{"compound": "Mo1 P4 Zr1", "space_group": "Cm", "method": "r2SCAN", "bulk modulus B [GPa]": 148}